DFT results

| formula | symmetry | system | functional | remark | result |
|---|---|---|---|---|---|
| tetragonal Pb2Al | #139 | - | PET-OMat-S (machine-learned potential) | without LO-TO splitting | highest zone-center phonon frequency 167 cm-1 |
| trigonal Hf2S2SeTe | #156 | - | HSE03 | - | theoretical band gap 0.00 eV |
| tetragonal SiGe3 | #115 | +3.6% biaxial strain in the (001) plane | PBEsol | - | energy relative to the unstrained cell 22.83 meV/atom; mean in-plane stress, positive in tension 4.278 GPa |
| AgCuSn2 | Pmm2 | - | PBEsol | - | volume 20.8 Å³/atom |
| Ga3P2Sb | I-4m2 | - | PBE | - | elastic constant C33 103.0 GPa; elastic constant C44 48.52 GPa; Poisson's ratio (Hill average) 0.244; Vickers hardness (empirical estimate) 6.052 GPa; longitudinal speed of sound in a polycrystal 5.105 km/s; transverse speed of sound in a polycrystal 2.970 km/s |
| CoNiSi4 | R-3m | -0.75% uniaxial strain along [11-20] | PBE | - | volume 13.0 Å³/atom |
| rhombohedral Mg2CdZn5S8 | #160 | - | PBE | - | formation energy -0.92 eV/atom |
| Sn3GeO8 | P2 | +2% uniaxial strain along [010] | HSE06@PBE | - | theoretical smallest direct gap 2.948 eV |
| tetragonal SrPbSn2O6 | #121 | - | r²SCAN+rVV10 | - | theoretical band gap 2.15 eV |
| cubic HfNiSi | #216 | +2.25% uniaxial strain along [001] | GW (G0W0 from PBEsol) | - | theoretical smallest direct gap 1.752 eV |
| monoclinic TiTa2NbC4 | #12 | +2% uniaxial strain along [100], other dimensions held | PBEsol | - | theoretical band gap 0.00 eV |
| rhombohedral NbSTe | #160 | - | rVV10 | - | formation energy -0.76 eV/atom |